Computed values

r²SCAN predicts that KTa(BO3)2 [R-3] has a ΔH<sub>f</sub> of -2.8 eV/atom. r²SCAN predicts that Rb2LiWBr6 [P-6m2] has a ΔH<sub>f</sub> of -1.4 eV/atom. r²SCAN+rVV10 predicts that BaCrP [P4/nmm] has a ΔH<sub>f</sub> of -0.8 eV/atom. r²SCAN predicts that Cd2Ru2O7 [Fd-3m] has a ΔH<sub>f</sub> of -1.2 eV/atom.